{"compound": "Be2Zn3S4Te", "space_group": "R3m, No. 160", "method": "HSE", "computed bandgap energy [eV]": 2.38}
{"compound": "AlSb (aluminum antimonide)", "space_group": "P42/mnm, No. 136", "method": "AM05", "computed bandgap energy [eV]": 0.84, "measured": "AlSb (zincblende, F-43m): band gap 1.58 eV (300 K)"}
{"compound": "In3P2As", "space_group": "Pmn21, No. 31", "method": "HSE", "computed bandgap energy [eV]": 0.98}
{"compound": "AlInW2O8", "space_group": "P-3m1", "method": "HSE", "computed bandgap energy [eV]": 5.41}